Calculated properties

r2SCAN gives the recoil ejection of Cl from the surface of Cl-modified Ge(100) (12.5 Cl atoms/nm² added to the clean p(2×2) buckled-dimer surface) (kick along the outward normal to the Cl atom, which has 1 Cl-Ge bond to the surface and is outermost, 1.28 nm² cell at 0 K) (remark: Bader's method divides the host's own bonds unreliably) a mean Bader charge of the Ge bonded to it (before the kick) of 0.97 e.